First-principles data

Within r²SCAN, La₂CuSiN₄ (P1) is found to have a formation energy of -1.14 eV per atom.